Simulation summary

Si substituting for Al at the coincidence interface of Al3Sc(111) with Ti-terminated TiN(111), most stable site, one solute atom per 0.87 nm², matched at 1:4 surface cells, rotated by 0°, TiN strained by -3.4% and -3.4% by r²SCAN (remark: an idealized interface, with no sites tried inside the TiN) → shortest Si–Ti interatomic distance involving the solute 2.71 angstrom, shortest Si–Al interatomic distance involving the solute 2.76 angstrom, shortest Si–Sc interatomic distance involving the solute 2.84 angstrom, shortest Si–N interatomic distance involving the solute 3.71 angstrom, Voronoi atomic volume of segregated Si 16.8 Å^3